Simulation summary

Calculations on a Zn atom (bonded to 4 O at 1.89 to 2.24 Å) in amorphous indium gallium zinc oxide with an atomic ratio of In:Ga:Zn = 10:1:1 (melt-quench model no. 2, without defects) with LAK on r2SCAN geometries (remark: such values missed their lab check; a learned potential made the glass) yield a C_Q(⁶⁷Zn) of 30.9 MHz. With r2SCAN with semicore states, we obtain for a Zn atom (bonded to 5 O at 1.99 to 2.25 Å) in amorphous In-Ga-Zn oxide (In:Ga:Zn = 1:3:6) (defect-free, quenched sample 2) (remark: such values missed their lab check; a learned potential made the glass) a C_Q(⁶⁷Zn) of 14.2 MHz. With r²SCAN, we obtain for a Zn atom (bonded to 4 O; 2.82 Å from the defect) at an O vacancy (charge 0; the missing O was bonded to 1 In, 1 Ga and 1 Zn; nearest metals Ga at 1.6 Å, In at 2.4 Å, Zn at 2.5 Å, Zn at 2.8 Å and In at 3.0 Å) in amorphous InGaZnO4 cooled from the melt at 270 K/ps (remark: such values missed their lab check; a learned potential made the glass; it may ionize in a larger cell) a C_Q(⁶⁷Zn) of -22.3 MHz and a η (EFG) of 0.55. Calculations on a Zn atom (bonded to 4 O at 1.92 to 2.06 Å) (the higher in coupling of 2 such) in amorphous indium gallium zinc oxide with an atomic ratio of In:Ga:Zn = 1:3:2 (melt-quench model no. 3, without defects) with HSE06 on r2SCAN geometries (remark: such values missed their lab check; a learned potential made the glass) yield a C_Q(⁶⁷Zn) of 33.0 MHz. With r²SCAN, we obtain for a Zn atom (bonded to 4 O; 2.95 Å from the defect) at interstitial H (charge +1; as a hydroxyl; nearest metals Ga at 2.4 Å, In at 2.7 Å, In at 2.8 Å, Ga at 2.9 Å and Zn at 3.0 Å) in amorphous In-Ga-Zn oxide (In:Ga:Zn = 2:1:1) (remark: such values missed their lab check; a learned potential made the glass) a C_Q(⁶⁷Zn) of -25.0 MHz and a η (EFG) of 0.67. Calculations on a Zn atom (neighbours O at 1.93, 1.94 and 1.99 Å; H at 1.72 and 1.90 Å; nearest metal Ga at 2.91 Å; 1.72 Å from the defect) at an O vacancy holding two H (charge 0; as two H on metals; the missing O was bonded to 2 In and 2 Zn; nearest metals Zn at 1.8 Å, In at 2.2 Å, In at 2.4 Å, Zn at 3.0 Å and Ga at 3.4 Å) in amorphous In-Ga-Zn oxide (In:Ga:Zn = 1:1:2) with r²SCAN (remark: such values missed their lab check; a learned potential made the glass) yield a C_Q(⁶⁷Zn) of 15.0 MHz and a η (EFG) of 0.48. Calculations on a Zn atom (bonded to 4 O; 2.47 Å from the defect) at an O vacancy (charge 0; the missing O was bonded to 2 In, 1 Ga and 1 Zn; nearest metals In at 1.4 Å, Ga at 1.7 Å, Zn at 2.5 Å, In at 2.5 Å and In at 3.7 Å) in amorphous indium gallium zinc oxide with an atomic ratio of In:Ga:Zn = 3:1:1 with HSE06 on r2SCAN geometries (remark: such values missed their lab check; a learned potential made the glass) yield a C_Q(⁶⁷Zn) of -30.7 MHz. Calculations on a Zn atom (bonded to 5 O; 3.44 Å from the defect) at an O vacancy (charge 0; the missing O was bonded to 2 Ga and 1 Zn; nearest metals Ga at 1.5 Å, Ga at 1.6 Å, Zn at 2.1 Å, Zn at 3.4 Å and Ga at 3.5 Å) in amorphous In-Ga-Zn oxide (In:Ga:Zn = 1:2:1) with HSE06 on r2SCAN geometries (remark: such values missed their lab check; a learned potential made the glass) yield a C_Q(⁶⁷Zn) of 20.3 MHz. Calculations on a Zn atom (bonded to 4 O; 3.59 Å from the defect) at an O vacancy (charge +2; the missing O was bonded to 1 Ga and 3 Zn; nearest metals Zn at 1.8 Å, Zn at 2.3 Å, Zn at 2.3 Å, Ga at 2.3 Å and Ga at 3.2 Å) in amorphous indium gallium zinc oxide with an atomic ratio of In:Ga:Zn = 1:1:4 with LAK on r2SCAN geometries (remark: such values missed their lab check; a learned potential made the glass; includes a lasting rearrangement of the glass) yield a C_Q(⁶⁷Zn) of 16.6 MHz. With LAK on r2SCAN geometries, we obtain for a Zn atom (bonded to 4 O at 1.90 to 2.07 Å) in amorphous indium gallium zinc oxide with an atomic ratio of In:Ga:Zn = 3:2:1 (melt-quench model no. 1, without defects) (remark: such values missed their lab check; a learned potential made the glass) a C_Q(⁶⁷Zn) of 19.7 MHz. With LAK on r2SCAN geometries, we obtain for a Zn atom (bonded to 5 O; to 4 O without the defect; 2.51 Å from the defect) at an O vacancy holding two H (charge +2; as one H on metal and a hydroxyl; the missing O was bonded to 1 Ga and 3 Zn; nearest metals Ga at 1.9 Å, Zn at 1.9 Å, Zn at 2.1 Å, Zn at 2.8 Å and Zn at 3.3 Å) in a-Ga-Zn-O (cation ratio Ga:Zn = 1:2) (remark: such values missed their lab check; a learned potential made the glass) a C_Q(⁶⁷Zn) of 17.6 MHz. With LAK on r2SCAN geometries, we obtain for a Zn atom (bonded to 4 O; 3.84 Å from the defect) at interstitial H (charge -1; as H on metal; nearest metals In at 2.0 Å, In at 2.0 Å, Zn at 2.8 Å, In at 2.9 Å and In at 3.8 Å) in a-In-Zn-O (cation ratio In:Zn = 1:1) (remark: such values missed their lab check; a learned potential made the glass; usually not the lowest form at this charge) a C_Q(⁶⁷Zn) of -23.3 MHz. With LAK on r2SCAN geometries, we obtain for a Zn atom (bonded to 4 O at 1.90 to 2.03 Å) in amorphous indium gallium zinc oxide with an atomic ratio of In:Ga:Zn = 5:1:6 (melt-quench model no. 3, without defects) (remark: such values missed their lab check; a learned potential made the glass) a C_Q(⁶⁷Zn) of -19.6 MHz. With HSE06 on r2SCAN geometries, we obtain for a Zn atom (bonded to 4 O at 1.97 to 2.01 Å) in a-In-Zn-O (cation ratio In:Zn = 1:3) (melt-quench model no. 2, without defects) (remark: such values missed their lab check; a learned potential made the glass) a C_Q(⁶⁷Zn) of 12.3 MHz. Calculations on a Zn atom (bonded to 4 O at 1.93 to 2.05 Å) in a-Ga-Zn-O (cation ratio Ga:Zn = 1:5) (melt-quench model no. 1, without defects) with r2SCAN with semicore states (remark: such values missed their lab check; a learned potential made the glass) yield a C_Q(⁶⁷Zn) of 23.4 MHz. With HSE06 on r2SCAN geometries, we obtain for a Zn atom (bonded to 4 O; to 5 O without the defect; 2.19 Å from the defect) at an O vacancy (charge +2; the missing O was bonded to 1 In, 1 Ga and 2 Zn; nearest metals Zn at 2.1 Å, Zn at 2.2 Å, In at 2.4 Å, Ga at 2.5 Å and In at 3.0 Å) in amorphous In-Ga-Zn oxide (In:Ga:Zn = 2:1:3) (remark: such values missed their lab check; a learned potential made the glass) a C_Q(⁶⁷Zn) of -10.9 MHz. Calculations on a Zn atom (bonded to 5 O; 2.22 Å from the defect) at interstitial H (charge -1; as a hydroxyl; nearest metals Ga at 2.2 Å, Zn at 2.2 Å, Ga at 2.5 Å, Zn at 2.6 Å and In at 3.1 Å) in amorphous indium gallium zinc oxide with an atomic ratio of In:Ga:Zn = 4:2:3 with HSE06 on r2SCAN geometries (remark: such values missed their lab check; a learned potential made the glass; metals trap two of the electrons, and in HSE06 such forms are almost never as stable as charge +1; includes a lasting rearrangement of the glass) yield a C_Q(⁶⁷Zn) of 26.8 MHz. Calculations on a Zn atom (bonded to 4 O; to 5 O without the defect; 2.66 Å from the defect) at an O vacancy holding one H (charge -1; as H on metal; the missing O was bonded to 2 In and 2 Zn; nearest metals In at 1.3 Å, In at 1.7 Å, In at 2.8 Å, Zn at 3.8 Å and Ga at 3.8 Å) in amorphous In-Ga-Zn oxide (In:Ga:Zn = 3:1:2) with LAK on r2SCAN geometries (remark: such values missed their lab check; a learned potential made the glass; metals trap two of the electrons, and in HSE06 such forms are almost never as stable as charge +1) yield a C_Q(⁶⁷Zn) of -14.8 MHz. Calculations on a Zn atom (bonded to 4 O at 1.95 to 1.98 Å) in amorphous In-Zn oxide (In:Zn = 1:2) (defect-free, quenched sample 2) with HSE06 on r2SCAN geometries (remark: such values missed their lab check; a learned potential made the glass) yield a C_Q(⁶⁷Zn) of 30.5 MHz. Calculations on a Zn atom (bonded to 4 O; 3.54 Å from the defect) at interstitial H (charge -1; as H on metal; nearest metals Zn at 1.7 Å, Zn at 1.8 Å, Zn at 1.9 Å, Ga at 3.1 Å and Ga at 3.5 Å) in a-Ga-Zn-O (cation ratio Ga:Zn = 2:1) with LAK on r2SCAN geometries (remark: such values missed their lab check; a learned potential made the glass; usually not the lowest form at this charge; includes a lasting rearrangement of the glass) yield a C_Q(⁶⁷Zn) of 9.3 MHz. With LAK on r2SCAN geometries, we obtain for a Zn atom (bonded to 5 O at 1.96 to 2.35 Å) in amorphous indium gallium zinc oxide with an atomic ratio of In:Ga:Zn = 5:1:3 (melt-quench model no. 2, without defects) (remark: such values missed their lab check; a learned potential made the glass) a C_Q(⁶⁷Zn) of -12.4 MHz. Calculations on a Zn atom (neighbours O at 1.98, 1.99 and 2.00 Å; H at 1.71 Å; nearest metal Zn at 3.00 Å; 1.71 Å from the defect) at an O vacancy holding one H (charge -1; as H on metal; the missing O was bonded to 4 Zn; nearest metals Zn at 1.8 Å, Zn at 1.9 Å, Zn at 2.4 Å, Zn at 2.6 Å and Zn at 3.2 Å) in a-In-Zn-O (cation ratio In:Zn = 1:5) with LAK on r2SCAN geometries (remark: such values missed their lab check; a learned potential made the glass; it may ionize in a larger cell; metals trap two of the electrons, and in HSE06 such forms are almost never as stable as charge +1) yield a C_Q(⁶⁷Zn) of -12.6 MHz and a η (EFG) of 0.57.